{"compound": "Cu (111), bare", "system": "bis(2,4-dimethylpentadienyl)ruthenium adsorbed on a full inhibitor layer of aniline (bound by aniline → C6H6N* + ½ H2; 5.4 per nm²), less one molecule per cell,, 1.48 nm² surface unit cell, gas-phase pressure of 10 Pa", "method": "transition-state theory on optB88-vdW//r2SCAN+rVV10", "remark": "not checked against measurements; with estimated vibrations", "log10 of the equilibrium fractional coverage of the molecular (non-dissociated) precursor state at 250 °C, ignoring its reactions": -8.6}
{"compound": "a-HfO₂ with a surface OH coverage of 6.7 per nm²", "system": "tetrakis(dimethylamido)hafnium adsorbed on a full inhibitor layer of isopropanol (bound by iPrOH + OH* → C3H7O* + H2O; 5.0 per nm²), less one molecule per cell,, 1.19 nm² surface unit cell, gas-phase pressure of 10 Pa", "method": "transition-state theory on optB88-vdW//r2SCAN+rVV10", "remark": "not checked against measurements; one patch of a glass that a learned potential made; with estimated vibrations", "log10 of the equilibrium fractional coverage of the molecular (non-dissociated) precursor state at 250 °C, ignoring its reactions": -7.0}
{"compound": "W (110), bare", "system": "bis(cyclopentadienyl)dihydridomolybdenum adsorbed on a full inhibitor layer of butanethiol (bound by BuSH → C4H9S* + ½ H2; 6.1 per nm²), 1.48 nm² surface unit cell, gas-phase pressure of 10 Pa", "method": "transition-state theory on r2SCAN+rVV10", "remark": "not checked against measurements; with estimated vibrations", "log10 of the equilibrium fractional coverage of the molecular (non-dissociated) precursor state at 250 °C, ignoring its reactions": -10.5}
{"compound": "methyl-terminated amorphous SiO₂ with residual OH (2.8 Si-CH₃ and 1.4 OH per nm²), a model of SiOCH", "system": "bis(N,N'-diisopropylacetamidinato)manganese adsorbed on a full inhibitor layer of (dimethylamino)trimethylsilane (bound by SiMe3(NMe2) + H* → SiC3H9* + C2H7N; 0.7 per nm²), 1.45 nm² surface unit cell, gas-phase pressure of 10 Pa", "method": "transition-state theory on HSE06-D3(BJ)//r2SCAN+rVV10", "remark": "not checked against measurements; one patch of a glass that a learned potential made; the slab may have a lower form; with estimated vibrations", "log10 of the equilibrium fractional coverage of the molecular (non-dissociated) precursor state at 250 °C, ignoring its reactions": -6.2}
{"compound": "Ru(0001) with a (2×2) overlayer of 0.25 ML O in hcp hollow sites", "system": "bis(ethylcyclopentadienyl)ruthenium adsorbed on a full inhibitor layer of butanethiol (bound by BuSH → C4H9S* + ½ H2; 5.7 per nm²), 1.76 nm² surface unit cell, gas-phase pressure of 10 Pa", "method": "transition-state theory on optB88-vdW//r2SCAN+rVV10", "remark": "not checked against measurements; with estimated vibrations", "log10 of the equilibrium fractional coverage of the molecular (non-dissociated) precursor state at 250 °C, ignoring its reactions": -8.9}
{"compound": "TiN(111) whose next N layer is entirely O, with one O in three carrying H, and with the surface product of O-H* + MoOF₄ → O-MoOF₃* + HF", "system": "H2 adsorbed, 0.93 nm² surface unit cell, gas-phase pressure of 10 Pa", "method": "transition-state theory on rev-vdW-DF2//r2SCAN+rVV10", "remark": "not checked against measurements", "log10 of the equilibrium fractional coverage of the molecular (non-dissociated) precursor state at 250 °C, ignoring its reactions": -6.7}